Calculations on a neutral N vacancy (site 3 of 4) in GeSi2N4 (R3m) (28-atom cell, from the pure elements) with DFT-r2SCAN (remark: doubtful: it includes the strain energy of another functional's geometry) yield a defect formation enthalpy ΔH_f of 5.8 eV. Calculations on a two-dimensional crystal of GeBrI (No. 156) (1-layer slab) with HSE06@PBE (remark: doubtful) yield an IP of 6.5 eV. With DFT-PBE, we obtain for a (110) surface slab of RhPd (~8 Å slab cut parallel to {100} of the cubic parent structure, with Fe occupying the outermost Pd sites) an electronic DOS in a window of about ±0.2 eV centered on the Fermi energy of 1.349 states/eV per atom, a spin polarisation in the vicinity of the Fermi level of 14.02 % and a largest local spin magnetic moment μ_spin of 3.181 Bohr magnetons. Calculations on I substituting for Te in Te (P3121) (1 in 27) with DFT-PBE (remark: doubtful: the k-mesh, or the interpolation on it, may be too coarse) yield a cell parameter a of 4.552 Å, a unit-cell parameter c of 6.119 Å and a relative change in volume per atom of -0.472 %. With DFT-PBE, we obtain for the (11-20) surface of Ti2AlC MAX phase (P63/mmc) (7.7 Å film) an electronic DOS in a window of about ±0.2 eV centered on the Fermi energy of 0.836 states/eV per atom. Calculations on CaCu5 (No. 191) with PET-MAD-S 1.6 (machine-learned potential) yield a ΔH_f of -0.1 eV per atom. Calculations on the (1 0 0) Si2CGe surface (No. 31) (6.7 Å thick) with DFT-PBEsol yield an electron affinity of 4.5 eV. Calculations on the (1 1 1) NiCu2 surface (No. 225) (19.0 Å thick) with vdW-DF-cx yield an E_vac − E_F of 5.1 eV. With DFT-r2SCAN, we obtain for a two-dimensional crystal of HfPtS2Se2 (No. 6) (1-layer slab) (remark: doubtful: it includes the strain energy of another functional's geometry) a ΔH_f of -1.0 eV per atom. Calculations on the (11-20) surface of MgSnAs2 (R3m) (6.4 Å film) with BLYP yield an electron affinity of 4.7 eV. Measurements on TiRu (Pm-3m) find a = 3.067 Å (B2). With DFT-PBEsol, we obtain for B2 TiRu a cell parameter a of 3.044 Å, a density ρ of 8.766 g/cm^3, an average nearest-neighbor distance of 2.636 Å and a mean separation ⟨d⟩ between ruthenium and its 8 closest neighbors of 2.636 Å. Measurements on bulk SnTe (NaCl type, Fm-3m) find a band gap of 0.18 eV (300 K). Calculations on the (0 0 1) rocksalt SnTe surface (15.7 Å thick) with SCAN yield a theoretical band gap of 0.2 eV. With DFT-r2SCAN, we obtain for the (10-10) surface of RuNiSi (P-62m) (5.8 Å film) a surface energy σ of 2.3 J m⁻². With revPBE+D3(BJ), we obtain for a two-dimensional crystal of GaS (No. 166) (1-layer slab) an electron affinity of 3.6 eV. With DFT-PBEsol, we obtain for a neutral vacant N site in Ta2NbN3 (No. 155) (24-atom supercell) a theoretical HOMO-LUMO energy gap ΔE_HL of 0.000 eV. With optB88-vdW, we obtain for rock-salt HfC (Fm-3m) an atomic volume of 13 Å^3/atom.